Computed values

Formula, Theory, Work function [eV]
fluorite-type niobium dihydride(111) surface, PBE, 4.23